{"compound": "W3Se4STe", "space_group": "No. 1", "method": "PET-OMat-S+D3(BJ) (machine-learned potential)", "G_VRH [GPa]": 33.64, "VRH Young's modulus [GPa]": 83.74, "max. Γ phonon freq. (computed cell) [cm-1]": 382.3, "energy of mixing ΔE_mix (reference states: W3S5Te and W3Se5Te, both in space group Cm) [meV per atom]": 1.883, "ν (Hill average)": 0.244}
{"compound": "ordered InTa0.5Nb0.5O4", "space_group": "No. 3", "method": "MACE-MPA-0 (machine-learned potential)", "G_VRH [GPa]": 63.08, "VRH Young's modulus [GPa]": 167.3, "max. Γ phonon freq. (computed cell) [cm-1]": 769.1, "energy of mixing ΔE_mix (reference states: InNbO4 and InTaO4, both in space group P2/c) [meV per atom]": -0.234, "ν (Hill average)": 0.326, "isotropic aggregate V_P [km s⁻¹]": 5.934}
{"compound": "scandium palladium silicide ScPdSi", "space_group": "No. 187", "method": "PET-MAD-S 1.6 (machine-learned potential)", "G_VRH [GPa]": 58.21, "VRH Young's modulus [GPa]": 149.6, "second-order elastic constant C11 [GPa]": 234.4, "second-order elastic constant C12 [GPa]": 109.4, "second-order elastic constant C13 [GPa]": 76.39, "second-order elastic constant C33 [GPa]": 123.7}
{"compound": "Pb3Sn3Te2Se4", "space_group": "No. 8", "method": "MACE-MPA-0 (machine-learned potential)", "G_VRH [GPa]": 13.71, "VRH Young's modulus [GPa]": 35.82, "max. Γ phonon freq. (computed cell) [cm-1]": 158.8, "energy of mixing ΔE_mix (reference states: PbSnTe2 and PbSnSe2, both in space group P-3m1) [meV per atom]": 11.48, "ν (Hill average)": 0.306, "isotropic aggregate V_P [km s⁻¹]": 2.668}
{"compound": "intermetallic Zr5In3", "space_group": "No. 65", "method": "PET-OMAD-S (machine-learned potential)", "G_VRH [GPa]": 42.65, "VRH Young's modulus [GPa]": 111.3, "ν (Hill average)": 0.304}
{"compound": "Mo2WPt6Cu2Ni", "space_group": "No. 38", "method": "EAM (force field)", "G_VRH [GPa]": 44.04, "VRH Young's modulus [GPa]": 122.8, "max. Γ phonon freq. (computed cell) [cm-1]": 207.8, "energy of mixing ΔE_mix (reference states: Mo2WPt6Cu3 and Mo2WPt6Ni3, both in space group Cmmm) [meV per atom]": 1.070, "ν (Hill average)": 0.394, "isotropic aggregate V_P [km s⁻¹]": 3.896}
{"compound": "ordered BaSi1.25Ge0.75", "space_group": "No. 146", "method": "PET-OMAD-S (machine-learned potential)", "G_VRH [GPa]": 29.78, "VRH Young's modulus [GPa]": 74.39, "max. Γ phonon freq. (computed cell) [cm-1]": 360.1, "energy of mixing ΔE_mix (reference states: BaSi2 and BaGe2, both in space group P4332) [meV per atom]": 5.271, "ν (Hill average)": 0.249, "isotropic aggregate V_P [km s⁻¹]": 4.270}
{"compound": "intermetallic Co2Ga3", "space_group": "No. 164", "method": "MACE-MPA-0 (machine-learned potential)", "G_VRH [GPa]": 60.54, "VRH Young's modulus [GPa]": 156.1, "second-order elastic constant C11 [GPa]": 195.0, "second-order elastic constant C12 [GPa]": 81.71, "second-order elastic constant C13 [GPa]": 75.29, "second-order elastic constant C33 [GPa]": 263.2}
{"compound": "strontium vanadium zinc fluoride SrVZnF6", "space_group": "No. 149", "method": "PBEsol", "G_VRH [GPa]": 21.87, "VRH Young's modulus [GPa]": 59.55, "second-order elastic constant C11 [GPa]": 103.6, "second-order elastic constant C12 [GPa]": 66.54, "second-order elastic constant C13 [GPa]": 59.57, "second-order elastic constant C33 [GPa]": 78.37}
{"compound": "HfZr3Sb2P2", "space_group": "P3m1", "method": "PET-OMat-S (machine-learned potential)", "G_VRH [GPa]": 68.56, "VRH Young's modulus [GPa]": 171.7, "second-order elastic constant C11 [GPa]": 178.6, "second-order elastic constant C12 [GPa]": 82.20, "second-order elastic constant C13 [GPa]": 78.53, "second-order elastic constant C33 [GPa]": 205.7}
{"compound": "CdZn2STe2", "space_group": "No. 156", "method": "Stillinger-Weber (force field)", "G_VRH [GPa]": 26.89, "VRH Young's modulus [GPa]": 70.09, "second-order elastic constant C11 [GPa]": 97.22, "second-order elastic constant C12 [GPa]": 40.97, "second-order elastic constant C13 [GPa]": 38.98, "second-order elastic constant C33 [GPa]": 102.1}
{"compound": "lithium gallium selenide LiGaSe2", "space_group": "No. 122", "method": "PET-MAD-S 1.6+D3(BJ) (machine-learned potential)", "G_VRH [GPa]": 19.00, "VRH Young's modulus [GPa]": 49.15, "second-order elastic constant C11 [GPa]": 55.17, "second-order elastic constant C12 [GPa]": 27.08, "second-order elastic constant C13 [GPa]": 34.18, "second-order elastic constant C33 [GPa]": 56.93}
{"compound": "InTe", "space_group": "C2/m", "method": "rev-vdW-DF2", "G_VRH [GPa]": 11.85, "VRH Young's modulus [GPa]": 30.01, "ν (Hill average)": 0.267}
{"compound": "cadmium nickel fluoride CdNiF4", "space_group": "No. 65", "method": "PBEsol", "G_VRH [GPa]": 26.61, "VRH Young's modulus [GPa]": 73.47, "maximum local spin moment [μB]": 1.674, "ν (Hill average)": 0.381, "isotropic aggregate V_P [km s⁻¹]": 5.126, "polycrystalline shear wave velocity [km s⁻¹]": 2.250}
{"compound": "CsK5H4F2", "space_group": "C2/m", "method": "r2SCAN", "G_VRH [GPa]": 12.06, "VRH Young's modulus [GPa]": 29.74, "energy of mixing ΔE_mix (reference states: K3H2F and Cs3H2F, both in space group Immm) [meV per atom]": 16.24, "ν (Hill average)": 0.233, "isotropic aggregate V_P [km s⁻¹]": 3.894, "polycrystalline shear wave velocity [km s⁻¹]": 2.296}
{"compound": "intermetallic ZrNbMo", "space_group": "No. 74", "method": "MACE-MPA-0 (machine-learned potential)", "G_VRH [GPa]": 53.87, "VRH Young's modulus [GPa]": 143.5, "ν (Hill average)": 0.332}
{"compound": "ordered Sc0.2In0.6Ga0.2N", "space_group": "No. 160", "method": "PET-OMat-S (machine-learned potential)", "G_VRH [GPa]": 56.72, "VRH Young's modulus [GPa]": 148.3, "second-order elastic constant C11 [GPa]": 219.8, "second-order elastic constant C12 [GPa]": 88.31, "second-order elastic constant C13 [GPa]": 72.68, "second-order elastic constant C33 [GPa]": 249.2}
{"compound": "intermetallic AuAg6Zn2", "space_group": "No. 12", "method": "PET-OMat-S (machine-learned potential)", "G_VRH [GPa]": 18.77, "VRH Young's modulus [GPa]": 52.68, "ν (Hill average)": 0.403, "isotropic aggregate V_P [km s⁻¹]": 3.320, "polycrystalline shear wave velocity [km s⁻¹]": 1.338, "Debye temperature derived from elastic moduli [K]": 174.9}
{"compound": "ordered In0.75Ga0.25N", "space_group": "No. 121", "method": "GFN1-xTB (tight binding)", "G_VRH [GPa]": 35.18, "VRH Young's modulus [GPa]": 92.29, "second-order elastic constant C11 [GPa]": 115.5, "second-order elastic constant C12 [GPa]": 65.76, "second-order elastic constant C13 [GPa]": 64.58, "second-order elastic constant C33 [GPa]": 115.0}
{"compound": "scandium gallium telluride Sc2GaTe", "space_group": "No. 63", "method": "PET-OMat-S (machine-learned potential)", "G_VRH [GPa]": 38.21, "VRH Young's modulus [GPa]": 95.79, "ν (Hill average)": 0.253, "isotropic aggregate V_P [km s⁻¹]": 4.696, "polycrystalline shear wave velocity [km s⁻¹]": 2.699, "Debye temperature derived from elastic moduli [K]": 315.1}
{"compound": "La2PdN2", "space_group": "I4/mmm", "method": "r2SCAN", "G_VRH [GPa]": 52.68, "VRH Young's modulus [GPa]": 137.5, "ν (Hill average)": 0.305, "isotropic aggregate V_P [km s⁻¹]": 4.950, "polycrystalline shear wave velocity [km s⁻¹]": 2.623, "Debye temperature derived from elastic moduli [K]": 333.8}
{"compound": "Ti4Mn4Co4SnGe3", "space_group": "P-43m", "method": "PBEsol", "G_VRH [GPa]": 115.4, "VRH Young's modulus [GPa]": 293.9, "max. Γ phonon freq. (computed cell) [cm-1]": 331.4, "energy of mixing ΔE_mix (reference states: TiMnCoGe and TiMnCoSn, both in space group F-43m) [meV per atom]": 14.76, "ν (Hill average)": 0.273, "isotropic aggregate V_P [km s⁻¹]": 6.663}
{"compound": "CaMgP2Te3Se3", "space_group": "No. 1", "method": "MACE-MPA-0+D3(BJ) (machine-learned potential)", "G_VRH [GPa]": 11.01, "VRH Young's modulus [GPa]": 28.29, "max. Γ phonon freq. (computed cell) [cm-1]": 448.1, "energy of mixing ΔE_mix (reference states: CaMgP2Se6 and CaMgP2Te6, both in space group R3) [meV per atom]": 2.213, "ν (Hill average)": 0.285}
{"compound": "Zr3TiCd2Au2", "space_group": "P21/m", "method": "PET-OMat-S (machine-learned potential)", "G_VRH [GPa]": 38.02, "VRH Young's modulus [GPa]": 101.0, "max. Γ phonon freq. (computed cell) [cm-1]": 230.4, "energy of mixing ΔE_mix (reference states: Ti2CdAu and Zr2CdAu, both in space group P21/m) [meV per atom]": 8.689, "ν (Hill average)": 0.328, "isotropic aggregate V_P [km s⁻¹]": 3.946}
{"compound": "Sc6Se2TeS3", "space_group": "No. 5", "method": "PET-OMAD-S (machine-learned potential)", "G_VRH [GPa]": 48.75, "VRH Young's modulus [GPa]": 123.8, "max. Γ phonon freq. (computed cell) [cm-1]": 384.8, "energy of mixing ΔE_mix (reference states: Sc3SeS2 and Sc3SeTe2, both in space group Immm) [meV per atom]": 11.09, "ν (Hill average)": 0.270, "isotropic aggregate V_P [km s⁻¹]": 5.723}
{"compound": "ordered Rb0.5Na0.5PbSb0.75As0.25", "space_group": "No. 8", "method": "PET-MAD-S 1.6 (machine-learned potential)", "G_VRH [GPa]": 12.16, "VRH Young's modulus [GPa]": 30.69, "max. Γ phonon freq. (computed cell) [cm-1]": 159.9, "energy of mixing ΔE_mix (reference states: RbNaPb2As2 and RbNaPb2Sb2, both in space group P3m1) [meV per atom]": 5.976, "ν (Hill average)": 0.262, "isotropic aggregate V_P [km s⁻¹]": 2.549}
{"compound": "magnesium yttrium rhodium antimonide MgYRh4Sb2", "space_group": "No. 166", "method": "MACE-MPA-0 (machine-learned potential)", "G_VRH [GPa]": 36.63, "VRH Young's modulus [GPa]": 99.94, "second-order elastic constant C11 [GPa]": 223.8, "second-order elastic constant C12 [GPa]": 119.8, "second-order elastic constant C13 [GPa]": 84.68, "second-order elastic constant C33 [GPa]": 133.8}
{"compound": "Cu2AgTaSSe3", "space_group": "Cm", "method": "PET-OMat-S+D3(BJ) (machine-learned potential)", "G_VRH [GPa]": 17.74, "VRH Young's modulus [GPa]": 45.62, "max. Γ phonon freq. (computed cell) [cm-1]": 380.4, "energy of mixing ΔE_mix (reference states: Ag3TaSSe3 and Cu3TaSSe3, both in space group R3m) [meV per atom]": -6.109, "ν (Hill average)": 0.286, "isotropic aggregate V_P [km s⁻¹]": 3.101}
{"compound": "CsTiTe2", "space_group": "C2/c", "method": "SevenNet-0 (machine-learned potential)", "G_VRH [GPa]": 3.08, "VRH Young's modulus [GPa]": 8.52, "ν (Hill average)": 0.382, "isotropic aggregate V_P [km s⁻¹]": 1.976, "polycrystalline shear wave velocity [km s⁻¹]": 0.863, "Debye temperature derived from elastic moduli [K]": 82.36}
{"compound": "intermetallic TaNb6", "space_group": "No. 139", "method": "SevenNet-0 (machine-learned potential)", "G_VRH [GPa]": 5.99, "VRH Young's modulus [GPa]": 17.76, "second-order elastic constant C11 [GPa]": 214.0, "second-order elastic constant C12 [GPa]": 160.7, "second-order elastic constant C13 [GPa]": 160.6, "second-order elastic constant C33 [GPa]": 214.9}
{"compound": "ZrTiNi2Ge2", "space_group": "P-4m2", "method": "MACE-MPA-0+D3(BJ) (machine-learned potential)", "G_VRH [GPa]": 75.69, "VRH Young's modulus [GPa]": 195.3, "energy of mixing ΔE_mix (reference states: TiNiGe and ZrNiGe, both in space group F-43m) [meV per atom]": 8.897, "ν (Hill average)": 0.290, "isotropic aggregate V_P [km s⁻¹]": 5.987, "polycrystalline shear wave velocity [km s⁻¹]": 3.254}
{"compound": "RhPoAt", "space_group": "No. 12", "method": "rVV10", "G_VRH [GPa]": 16.69, "VRH Young's modulus [GPa]": 43.46, "ν (Hill average)": 0.302}